{"compound": "Rh8Ir", "space_group": "I4/mmm", "system": "(001) slab, 5.7 Å film", "method": "PBEsol", "γ_surf [J/m^2]": 2.9}
{"compound": "Sr2SbSnP", "space_group": "P21/m", "system": "(010) slab, 13.2 Å film", "method": "optB88-vdW", "remark": "doubtful: it includes the strain energy of another functional's geometry", "γ_surf [J/m^2]": 0.7}
{"compound": "chalcopyrite BeGeAs2", "system": "(110) slab, 3.8 Å film", "method": "LDA", "remark": "doubtful: it includes the strain energy of another functional's geometry", "γ_surf [J/m^2]": 0.9}
{"compound": "ScZr2Zn6", "space_group": "P6/mmm", "system": "(10-10) surface, 19.2 Å film", "method": "r2SCAN", "γ_surf [J/m^2]": 1.8}
{"compound": "RhTiAs", "space_group": "F-43m", "system": "(110) slab, 10.3 Å film", "method": "MS2", "remark": "doubtful: it includes the strain energy of another functional's geometry", "γ_surf [J/m^2]": 1.9}
{"compound": "BiSr4Te2Br", "space_group": "I4/mmm", "system": "(100) slab, 16.4 Å film", "method": "PBEsol", "γ_surf [J/m^2]": 0.3}
{"compound": "CoIr3Si2", "space_group": "Pmc21", "system": "(110) slab, 6.9 Å film", "method": "PBEsol", "γ_surf [J/m^2]": 2.6}
{"compound": "RuMnNbTi", "space_group": "P4mm", "system": "(110) slab, 10.7 Å film", "method": "HSE06", "remark": "doubtful: it includes the strain energy of another functional's geometry", "γ_surf [J/m^2]": 3.1}
{"compound": "Ni4Fe3Mn3", "space_group": "P4/mmm", "system": "(110) slab, 5.2 Å film", "method": "PBEsol", "γ_surf [J/m^2]": 2.9}
{"compound": "Ga2AuRhSr", "space_group": "P4/nmm", "system": "(110) slab, 8.7 Å film", "method": "rev-vdW-DF2", "remark": "doubtful: it includes the strain energy of another functional's geometry", "γ_surf [J/m^2]": 1.2}
{"compound": "Nb5Ge", "space_group": "Cmmm", "system": "(010) slab, 13.5 Å film", "method": "PBEsol", "γ_surf [J/m^2]": 2.8}
{"compound": "Ga5Co2La", "space_group": "Immm", "system": "(010) slab, 6.8 Å film", "method": "PBEsol", "γ_surf [J/m^2]": 1.4}
{"compound": "NaRb2P", "space_group": "P63/mmc", "system": "(10-10) slab, 18.2 Å film", "method": "r2SCAN", "γ_surf [J/m^2]": 0.5}
{"compound": "antifluorite Rb2O", "space_group": "Fm-3m", "system": "(110) surface, 4.7 Å film", "method": "r2SCAN", "γ_surf [J/m^2]": 0.2}
{"compound": "Al4ZnAs4Se", "space_group": "R3m", "system": "(11-20) slab, 8.0 Å film", "method": "rSCAN", "remark": "doubtful: it includes the strain energy of another functional's geometry", "γ_surf [J/m^2]": 0.8}
{"compound": "WB4 (tungsten tetraboride)", "space_group": "P63/mmc", "system": "(10-10) slab, 5.1 Å film", "method": "PBEsol", "γ_surf [J/m^2]": 3.0}
{"compound": "CuYO3", "space_group": "Pbcm", "system": "(010) slab, 18.2 Å film", "method": "r²SCAN+rVV10", "γ_surf [J/m^2]": 1.4}
{"compound": "AuRbSeS2", "space_group": "C2/c", "system": "(010) slab, 12.4 Å film", "method": "PET-MAD-S 1.6+D3(BJ) (machine-learned potential)", "γ_surf [J/m^2]": 0.2}
{"compound": "Al2Ga3Y", "space_group": "P-3m1", "system": "(10-10) slab, 7.8 Å film", "method": "r2SCAN", "γ_surf [J/m^2]": 0.9}
{"compound": "SnHgS", "space_group": "P3m1", "system": "(11-20) slab, 3.9 Å film", "method": "r2SCAN", "remark": "doubtful: the reference from which the result counts may be unsound", "γ_surf [J/m^2]": 0.2}
{"compound": "BaAl2S4 (barium thioaluminate)", "space_group": "I422", "system": "(100) slab, 7.7 Å film", "method": "BEEF-vdW", "remark": "doubtful: it includes the strain energy of another functional's geometry", "γ_surf [J/m^2]": 0.3}
{"compound": "RuSbAs", "space_group": "P21/c", "system": "(010) slab, 12.8 Å film", "method": "r2SCAN", "γ_surf [J/m^2]": 1.3}
{"compound": "ReB2-type ruthenium diboride", "system": "(10-10) slab, 10.0 Å film", "method": "PET-OMAD-S (machine-learned potential)", "γ_surf [J/m^2]": 2.5}
{"compound": "Al6AuLa2Ge4", "space_group": "R-3m", "system": "(10-11) slab, 7.3 Å film", "method": "PET-OMAD-S (machine-learned potential)", "γ_surf [J/m^2]": 1.0}
{"compound": "Ti5NbC6", "space_group": "C2/m", "system": "(010) slab, 4.6 Å film", "method": "r2SCAN", "γ_surf [J/m^2]": 3.9}
{"compound": "Zr2TiO6", "space_group": "P42/mnm", "system": "(100) surface, 9.5 Å film", "method": "SevenNet-l3i5+D3(BJ) (machine-learned potential)", "γ_surf [J/m^2]": 1.3}
{"compound": "YLi2O6I", "space_group": "R-3", "system": "(11-20) slab, 10.3 Å film", "method": "SG4", "remark": "doubtful: it includes the strain energy of another functional's geometry", "γ_surf [J/m^2]": 1.3}
{"compound": "LuYS3", "space_group": "Cmcm", "system": "(110) slab, 3.6 Å film", "method": "mBEEF", "remark": "doubtful: it includes the strain energy of another functional's geometry", "γ_surf [J/m^2]": 0.8}
{"compound": "AgCuAu2Sn2", "space_group": "Immm", "system": "(001) surface, 13.5 Å film", "method": "PET-OMat-S (machine-learned potential)", "γ_surf [J/m^2]": 0.5}
{"compound": "Ni3Mo", "space_group": "P63/mmc", "system": "(10-10) slab, 13.0 Å film", "method": "PBEsol", "γ_surf [J/m^2]": 2.7}
{"compound": "VCsCl6", "space_group": "C2/m", "system": "(010) slab, 6.9 Å film", "method": "HSE06", "γ_surf [J/m^2]": 0.0}
{"compound": "SnRh4Sc5", "space_group": "P4/mmm", "system": "(110) slab, 8.9 Å film", "method": "HSE06", "remark": "doubtful: it includes the strain energy of another functional's geometry", "γ_surf [J/m^2]": 1.6}